Crystal; Space group; Theory; Remark; Formation enthalpy [eV atom⁻¹]
Sn2Si4C3Ge3; P3m1; DFT-LDA; doubtful: it includes the strain energy of another functional's geometry; 0.3